## CaNiPd3O8 in R-3m
r²SCAN+U results
density: 5.20 g/cm³
energy above competing phases: 1 meV/atom

## CuScS2 in P3m1
DFT-r2SCAN results
density: 3.96 g/cm³
energy above competing phases: -30 meV/atom
cohesive energy: 4.94 eV/atom

## kagome-staircase Ni3V2O8
DFT-r2SCAN results
density: 4.93 g/cm³
energy above competing phases: -24 meV/atom
cohesive energy: 5.51 eV/atom
experiment: density = 4.86 g/cm³ (powder, X-ray density, X-ray and neutron diffraction)

## W5Mo7 in P2/m
DFT-r2SCAN results
density: 13.97 g/cm³
energy above competing phases: 7 meV/atom
cohesive energy: 6.60 eV/atom
states at Fermi level: 0.51 per eV per atom

## brookite TiO2 in Pbca
r²SCAN+rVV10 results
density: 4.15 g/cm³
energy above competing phases: -144 meV/atom
cohesive energy: 6.91 eV/atom
experiment: density = 4.11 g/cm³ (brookite, typical value for natural mineral); TiO2 (phase not stated): cohesive energy = 6.62 eV per atom

## NiPdTe in Pnma
DFT-r2SCAN results
density: 9.75 g/cm³
energy above competing phases: 28 meV/atom
cohesive energy: 3.91 eV/atom
states at Fermi level: 0.48 per eV per atom

## Pd4AgGa in C2/m
DFT-r2SCAN results
density: 11.01 g/cm³
energy above competing phases: 26 meV/atom
cohesive energy: 4.02 eV/atom
states at Fermi level: 0.36 per eV per atom

## Cu24Al5 in I-43m
DFT-r2SCAN results
density: 7.88 g/cm³
energy above competing phases: 74 meV/atom
cohesive energy: 3.91 eV/atom
states at Fermi level: 0.33 per eV per atom

## MnSc7W12O48 in P1
DFT-r2SCAN results
density: 4.52 g/cm³
energy above competing phases: 10 meV/atom
cohesive energy: 6.59 eV/atom

## ordered YTe0.5Se0.5 in R3m
DFT-r2SCAN results
density: 5.92 g/cm³
energy above competing phases: 124 meV/atom
cohesive energy: 4.96 eV/atom
states at Fermi level: 0.47 per eV per atom

## Sc4ZrO in C2/c
DFT-r2SCAN results
density: 3.99 g/cm³
energy above competing phases: 25 meV/atom
cohesive energy: 5.16 eV/atom
states at Fermi level: 0.92 per eV per atom

## V5P3N in P63/mcm
DFT-r2SCAN results
density: 5.84 g/cm³
energy above competing phases: 97 meV/atom
cohesive energy: 5.19 eV/atom
states at Fermi level: 0.59 per eV per atom

## La2WN3 in C2/m
DFT-r2SCAN results
density: 8.90 g/cm³
energy above competing phases: 52 meV/atom
cohesive energy: 6.33 eV/atom
states at Fermi level: 0.23 per eV per atom

## SrAg4Al6 in P-6m2
DFT-r2SCAN results
density: 5.48 g/cm³
energy above competing phases: 17 meV/atom
cohesive energy: 3.33 eV/atom
states at Fermi level: 0.27 per eV per atom

## CaPdGa2 in Cmcm
r²SCAN+rVV10 results
density: 6.37 g/cm³
energy above competing phases: 5 meV/atom
cohesive energy: 3.89 eV/atom
states at Fermi level: 0.42 per eV per atom

## Ba15TiP48 in P1
r²SCAN+rVV10 results
density: 3.77 g/cm³
energy above competing phases: 58 meV/atom
cohesive energy: 4.04 eV/atom

## spinel CdFe2O4
r²SCAN+U results
density: 5.75 g/cm³
energy above competing phases: 15 meV/atom
experiment: density = 5.76 g/cm³ (spinel, X-ray density)

## Cu2CdSiSe4 in Pmn21
r²SCAN+rVV10 results
density: 5.48 g/cm³
energy above competing phases: -1 meV/atom
cohesive energy: 3.60 eV/atom

## corundum-type Mg4Nb2O9
DFT-r2SCAN results
density: 4.39 g/cm³
energy above competing phases: -16 meV/atom
cohesive energy: 6.02 eV/atom

## Na4HgSe3 in Cc
r²SCAN+rVV10 results
density: 3.94 g/cm³
energy above competing phases: 52 meV/atom
cohesive energy: 2.64 eV/atom

## GdNiC2 in Amm2
DFT-r2SCAN results
density: 8.01 g/cm³
energy above competing phases: -65 meV/atom
cohesive energy: 6.36 eV/atom
states at Fermi level: 0.25 per eV per atom

## CsCl-type LiPd in Pm-3m
DFT-r2SCAN results
density: 7.26 g/cm³
energy above competing phases: 23 meV/atom
cohesive energy: 3.23 eV/atom
states at Fermi level: 0.28 per eV per atom

## Bi3SbS6 in P-1, non-spin-polarized
r²SCAN+rVV10 results
density: 5.97 g/cm³
cohesive energy: 3.28 eV/atom

## YGa28Al3O48 in P1
r²SCANh results
density: 5.74 g/cm³
energy above competing phases: 21 meV/atom